| Formula | Space group | System | Functional | Remark | Result | observed |
|---|---|---|---|---|---|---|
| TaPd<sub>2</sub>P<sub>2</sub> | P-3m1 | - | hybrid DFT (HSE06) | - | lowest optical phonon at the zone centre (negative if imaginary) 114.8 cm⁻¹ | - |
| Ba<sub>2</sub>GaO<sub>3</sub>Cl | P4/nmm | - | DFT (r2SCAN) | - | lowest optical phonon at the zone centre (negative if imaginary) 41.32 cm⁻¹; mean electronic relative permittivity 3.889; long-wavelength refractive index (mean over directions) 1.972; birefringence (extraordinary less ordinary index) -0.075 | - |
| Ge<sub>4</sub>SnSSe<sub>4</sub> | R3m | - | DFT (r2SCAN) | doubtful: it relaxed to a cell whose proportions differ from the given one's by over 8% | lowest optical phonon at the zone centre (negative if imaginary) 34.81 cm⁻¹ | - |
| VAu3 | P4/nmm | - | DFT (r2SCAN) | - | lowest optical phonon at the zone centre (negative if imaginary) 43.54 cm⁻¹ | - |
| MnGa | P2<sub>1</sub>3 | on the lattice of MnSi | PET-OMat-S (machine-learned potential) | - | lowest optical phonon at the zone centre (negative if imaginary) 116.3 cm⁻¹ | - |
| YTiPt | P4/nmm | - | PET-OMat-S (machine-learned potential) | - | lowest optical phonon at the zone centre (negative if imaginary) 68.66 cm⁻¹ | - |
| magnesium selenide (MgSe) | P4<sub>2</sub>/mnm | -0.8% biaxial strain in the (100) plane | DFT (r2SCAN) | - | lowest optical phonon at the zone centre (negative if imaginary) 27.93 cm⁻¹; mean electronic relative permittivity 4.072; long-wavelength refractive index (mean over directions) 2.018 | unstrained MgSe (rock salt, Fm-3m): refractive index 2.44 (at 589 nm); unstrained MgSe (rock-salt, Fm-3m): electronic permittivity 5.95 |
| SrFe<sub>2</sub>O<sub>6</sub> | P-31m | on the lattice of SrRu2O6 | DFT-PBEsol | - | lowest optical phonon at the zone centre (negative if imaginary) -154.8 cm⁻¹ | - |
| barium zinc oxysulfide (BaZnOS) | P6<sub>3</sub>mc | - | DFT-PBEsol | - | lowest optical phonon at the zone centre (negative if imaginary) 50.07 cm⁻¹; mean lattice thermal conductivity at 300 K 3.481 W/(m K); lattice thermal conductivity across the c axis at 300 K 3.736 W/(m K); lattice thermal conductivity along the c axis at 300 K 2.973 W/(m K); mean lattice thermal conductivity at 300 K with a single isotope of each element 3.514 W/(m K) | - |
| Pt<sub>4</sub>ZnCuAl<sub>2</sub> | Cmmm | - | HSEsol | - | lowest optical phonon at the zone centre (negative if imaginary) 32.31 cm⁻¹ | - |
| MgAc<sub>2</sub>O<sub>4</sub> | I4/mmm | - | DFT (r2SCAN) | - | lowest optical phonon at the zone centre (negative if imaginary) 65.23 cm⁻¹ | - |
| La<sub>3</sub>In<sub>2</sub>Ga | P-3m1 | +1.5% uniaxial strain along [11-20], other dimensions held | hybrid DFT (HSE06) | - | lowest optical phonon at the zone centre (negative if imaginary) 61.76 cm⁻¹ | - |